Computed values

r²SCAN predicts that an O atom (neighbours Zn at 1.99 Å (which has 4 O), In at 2.13 Å (5 O), In at 2.19 Å (7 O), In at 2.37 Å (5 O); 2.57 Å from the defect) at an O vacancy holding two H (charge 0; as two H on metals; the missing O was bonded to 4 In; nearest metals In at 2.1 Å, In at 2.2 Å, In at 2.7 Å, In at 3.0 Å and In at 3.5 Å) in amorphous ternary oxide containing indium and zinc in a mole ratio of 2 to 1 (remark: such values missed their lab check; a learned potential made the glass; the structure isn't a minimum in HSE06) has a quadrupole coupling C_Q of ¹⁷O of -1.77 MHz and a field-gradient asymmetry η of 0.19.